DFT results

Task: estimate the r2SCAN on r2SCAN+rVV10 geometries result for an O atom (in C2H7O2Si; bonded to C and Si; accepting an H bond from O) of the adsorbed product of the step O-SiMe(OMe)2* + H2O → O-SiMe(OH)(OMe)* + MeOH (earlier: SiMe(OMe)3 binds at O-H and loses OMe as MeOH) on amorphous SiO2 with 4.1 OH per nm² (coverage 0.69 per nm²) (remark: one small patch, and a learned potential made the glass; the surface is metastable, as it has a lower form; the product may have lower forms).
Answer: ground-state partial charge on O from Bader analysis -1.38 e, atoms-in-molecules (AIM) charge on O with the core vacancy present and its charge counted -0.78 e and ΔN_Bader of the adsorbate (core-hole state minus ground state, overestimates charge transfer) 0.11

Q: What does r²SCAN give for the complex formed by nitrogen incorporated on the oxygen sublattice and silicon incorporated on the lanthanum sublattice in hexagonal La2O3 (P-3m1) (defect charge +2, O site with CN = 4, host d(O–La) = 2.37–2.45 Å)?
A: The O Bader charge (one atom, 2.1 Å from the defect center) is -1.54 e, the O Bader charge (one atom, 2.2 Å from the defect center) is -0.96 e, the O Bader charge (one atom, 2.5 Å from the defect center) is -1.55 e, the O Bader charge (one atom, 2.6 Å from the defect center) is -1.55 e, the La Bader charge (one atom, 2.9 Å from the defect center) is 2.07 e and the O Bader charge (one atom, 3.2 Å from the defect center) is -1.38 e.